Simulation summary

At the BSE on r²SCAN level, ordered CdSe₀.₂₅S₀.₇₅ (Pmn2₁) shows a linear dichroism of the S K edge of 0.04 Mb and a depth of the S K edge's first peak under the conduction band by the Bethe-Salpeter equation of -1.5 eV.

At the Boltzmann equation in r²SCAN level, Ag₂BeSnSe₄ (I4̄) (temperature: 300) shows a mean lattice thermal conductivity in r2SCAN at 300 K of 0.794 W/(m K), a lattice thermal conductivity in its worst direction at 300 K by the Boltzmann equation in r2SCAN of 0.68 W/(m K), a ratio of the best direction's lattice thermal conductivity to the worst's at 300 K by the Boltzmann equation in r2SCAN of 1.26, a mean width of the phonons, as a share of their frequency, at 300 K by the Boltzmann equation in r2SCAN of 4.48 % and a share of the lattice thermal conductivity that is tunnelling between modes at 300 K by the Boltzmann equation in r2SCAN of 13.41 %.

At the r²SCAN+U level, CoNbO4 (C2/m) shows a net moment of 0.00 μB/atom.

At the r²SCAN+rVV10 level, La₄Te₃ (I4̄3d) shows a density of 7.06 g/cm³, an energy above competing phases of 31 meV/atom, a cohesive energy of 5.04 eV/atom and a states at Fermi level of 0.33 per eV per atom.